First-principles data

* tetragonal MnRuO4 (manganese ruthenium oxide) (space group #109), temp. 600 K: r2SCAN+U a-axis lattice thermal conductivity of a single 100 nm grain 7.9 W/(m·K), intragrain lattice thermal conductivity along b for a grain size of 100 nm 7.9 W/(m·K), c-axis lattice thermal conductivity of a single 100 nm grain 11 W/(m·K)
* monoclinic BiRuO4 (bismuth ruthenium oxide) (space group #15), temp. 300 K: r²SCAN phonon frequency below which 50% of the heat is carried 54 1/cm, phonon frequency below which 90% of the heat is carried 251 1/cm
* CaMg(PO4)F (space group C2/c): r²SCAN E_f -3.23 eV atom⁻¹
* monoclinic MnSbSe4 (space group #10), temp. 600 K: r2SCAN+rVV10 cubic-to-harmonic force ratio in percent at classical thermal displacements 27, four-phonon scattering as a percentage of all scattering of heat-carrying phonons 10, 100 × κC/(κP + κC) 3
* Sn2O3 (space group R-3), holes: r2SCAN + SOC Seebeck coefficient at room temperature and a carrier concentration of 1e+18 cm⁻³ 448 μV/K, Seebeck coefficient at room temperature and a carrier concentration of 1e+19 cm⁻³ 254 μV/K, Seebeck coefficient at room temperature and a carrier concentration of 1e+20 cm⁻³ 94 μV/K, Seebeck coefficient at room temperature and a carrier concentration of 1e+21 cm⁻³ 36 μV/K
* rhombohedral Ba4PtO6 (barium platinum oxide) (space group #167): r²SCAN Ba-projected mean phonon frequency 106 1/cm, Pt-projected mean phonon frequency 174 1/cm, O-projected mean phonon frequency 351 1/cm
* cubic BaY2O4 (barium yttrium oxide) (space group #227): r²SCAN highest polar longitudinal optical phonon frequency 553 1/cm
* monoclinic LaBS3 (space group #11), temp. 300 K: r²SCAN cubic-to-harmonic force ratio in percent at classical thermal displacements 17, four-phonon scattering as a percentage of all scattering of heat-carrying phonons 21, 100 × κC/(κP + κC) 22
* orthorhombic NbBa3P3O (space group #62): r2SCAN+rVV10 Ba-projected mean phonon frequency 88 1/cm, Nb-projected mean phonon frequency 222 1/cm, P-projected mean phonon frequency 223 1/cm, O-projected mean phonon frequency 400 1/cm
* Ag2InBS4 (space group I-4), at 300 K: r²SCAN a-axis lattice thermal conductivity of a single 100 nm grain 0.66 W/(m·K), intragrain lattice thermal conductivity along b for a grain size of 100 nm 0.66 W/(m·K), c-axis lattice thermal conductivity of a single 100 nm grain 0.46 W/(m·K)
* Na2HgO2 (space group I4/mmm): r²SCAN Na-projected mean phonon frequency 200 1/cm, Hg-projected mean phonon frequency 92 1/cm, O-projected mean phonon frequency 366 1/cm
* ScCr6Ge6 (space group Amm2): r²SCAN temperature derivative of thermal pressure in the a direction at room temperature 4.2 MPa/K, b-axis thermal pressure coefficient at room temperature 4.5 MPa/K, thermal pressure slope ∂Pth/∂T along c at room temperature 4.7 MPa/K
* tetragonal Na3AuO2 (sodium gold oxide) (space group #136), temp. 300 K: r²SCAN phonon frequency below which 50% of the heat is carried 39 1/cm, phonon frequency below which 90% of the heat is carried 203 1/cm
* triclinic C9H7BrCuN3O2 (space group #2): r2SCAN+rVV10 (remark: without LO-TO splitting) maximum zone-center phonon frequency (no LO-TO splitting) 3249 1/cm
* Nb2PtSe2S4 (space group C2/m), at 300 K: r2SCAN+rVV10 upper cut-off frequency enclosing 50% of the integrated spectral thermal conductivity κ(ω) for 100 nm grains 84 1/cm, upper cut-off frequency enclosing 90% of the integrated spectral thermal conductivity κ(ω) for 100 nm grains 201 1/cm
* orthorhombic Ca2Si (space group #62), temp. 600 K: r²SCAN a-axis lattice thermal conductivity of a single 100 nm grain 1.1 W/(m·K), intragrain lattice thermal conductivity along b for a grain size of 100 nm 1.2 W/(m·K), c-axis lattice thermal conductivity of a single 100 nm grain 1.3 W/(m·K)
* trigonal GaGeAsS (space group #156): r2SCAN + SOC (remark: The undoped crystal's own electrons and holes change the coefficient by 10 μV/K or more up to 10¹⁸ per cm³ at 900 K, and the second set's often at heavier doping and lower temperature too. Those values hang on the gap, and on giving electrons and holes the same relaxation time. r2SCAN usually makes a gap too narrow. HSE06 gives these bands a gap of 1.50 eV) ratio of electrical conductivity to relaxation time at 600 K without doping 0.00015 ×10¹⁸ per Ω m s, ratio of electrical conductivity to relaxation time at 900 K without doping 0.011 ×10¹⁸ per Ω m s
* ZnTeO4 (space group P2/c), at 300 K: r²SCAN a-axis lattice thermal conductivity of a single 100 nm grain 4.2 W/(m·K), intragrain lattice thermal conductivity along b for a grain size of 100 nm 3.6 W/(m·K), c-axis lattice thermal conductivity of a single 100 nm grain 4.9 W/(m·K)
* monoclinic Zn3Ta2O8 (zinc tantalum oxide) (space group #15), conduction electrons: HSE06 + SOC Seebeck coefficient at 600 K and a carrier concentration of 1e+18 cm⁻³ -610 μV/K, Seebeck coefficient at 600 K and a carrier concentration of 1e+19 cm⁻³ -414 μV/K, Seebeck coefficient at 600 K and a carrier concentration of 1e+20 cm⁻³ -233 μV/K, Seebeck coefficient at 600 K and a carrier concentration of 1e+21 cm⁻³ -109 μV/K
* tetragonal Ti3Ni4Sb4 (titanium nickel antimonide) (space group #121): r²SCAN largest longitudinal piezoelectric stress constant 0.45 C/m², maximum longitudinal piezoelectric strain coefficient 3.2 pC/N, maximum shear piezoelectric response d_shear 5.6 pC/N, hydrostatic charge coefficient dh (absolute value) 0.0 pC/N, piezoelectric voltage constant g33 maximized over crystal orientation 14.2 mV m/N, highest thickness coupling coefficient k_t² 0.4 %
* SrThBr6 (space group Pmma): r2SCAN+rVV10 r.m.s. amplitude of vibration of bromine parallel to the a axis at 298 K 0.121 angstrom, rms displacement of Br along the b axis at 298 K 0.125 angstrom, √⟨u_c²⟩ of Br at 298 K 0.129 angstrom
* Y2Ag2Te3Se (space group Cm): r2SCAN+rVV10 and r2SCAN averaged LO-phonon energy ELO 22 meV
* tetragonal RbInTe2 (rubidium indium telluride) (space group #140), mobile holes (h⁺): r2SCAN + SOC Seebeck coefficient at room temperature and a carrier concentration of 1e+18 cm⁻³ 486 μV/K, Seebeck coefficient at room temperature and a carrier concentration of 1e+19 cm⁻³ 296 μV/K, Seebeck coefficient at room temperature and a carrier concentration of 1e+20 cm⁻³ 147 μV/K, Seebeck coefficient at room temperature and a carrier concentration of 1e+21 cm⁻³ 54 μV/K
* Ti2GeSi3 (space group C2221): r²SCAN ΔVZP/V_static 0.64 % of volume, 300 K volume 14.60 Å3/atom, crystal density (300 K) 4.79 g/cc, bulk modulus K0 in the static approximation 139 GPa, K(T = 0 K) 136 GPa, K(T = 300 K) 133 GPa
* cubic Ba2MnZrO6 (barium manganese zirconium oxide) (space group #225), temp. 600 K: r2SCAN+U median phonon mean free path for heat conduction 31 nm, median vg of heat-carrying phonons 3.3 km s⁻¹, thermal-conductivity-weighted median phonon lifetime 7.0 ps
* InSn2Br5 (space group I4/mcm): r2SCAN+rVV10 hull distance 0.0 meV per atom, cohesive energy 2.94 eV atom⁻¹, volumetric mass density 5.12 g/cc, heat of formation with spin-orbit effects included -0.804 eV atom⁻¹
* triclinic MgNb4O10 (magnesium niobium oxide) (space group #1): r²SCAN electron Fröhlich coupling constant 1.39, stabilisation energy of the electron polaron 106 meV, Fröhlich coupling constant α for holes 1.93, Eb (hole polaron) 145 meV, h⁺ polaron eff. mass 3.5 m_0, averaged LO-phonon energy ELO 73 meV
* trigonal NiSrTeO6 (space group #149), temp. 300 K: r2SCAN+U median group speed of heat-carrying modes in the direction of best heat conduction 2.4 km s⁻¹, κ-weighted median phonon lifetime for transport along the most conductive direction 12 ps
* orthorhombic MnBaO2Br (space group #63), temp. 600 K: r2SCAN+U median group speed of heat-carrying modes in the direction of best heat conduction 3.0 km s⁻¹, κ-weighted median phonon lifetime for transport along the most conductive direction 0.90 ps
* Ca2NI (space group P63/mmc), at 300 K: r²SCAN a-axis lattice thermal conductivity of a single 100 nm grain 3.8 W/(m·K), intragrain lattice thermal conductivity along b for a grain size of 100 nm 3.8 W/(m·K), c-axis lattice thermal conductivity of a single 100 nm grain 1.6 W/(m·K)
* Ag2HgSnTe2S2 (space group C2), holes: r2SCAN + SOC (remark: The undoped crystal's own electrons and holes change the coefficient by 10 μV/K or more up to 10¹⁸ per cm³ at 300 K, up to 10¹⁹ at 600 K and up to 10²⁰ at 900 K, and the second set's often at heavier doping and lower temperature too. Those values, of which some even have their sign reversed, hang on the gap, and on giving electrons and holes the same relaxation time. r2SCAN usually makes a gap too narrow. HSE06 gives these bands a gap of 0.58 eV) peak τ-scaled power factor σS²/τ at room temperature 14 ×10¹⁰ W/(m K² s), peak τ-scaled power factor σS²/τ at 600 K 36 ×10¹⁰ W/(m K² s), peak τ-scaled power factor σS²/τ at 900 K 53 ×10¹⁰ W/(m K² s)
* spinel Cu2GeO4: PBEsol+U highest polar longitudinal optical phonon frequency 753 1/cm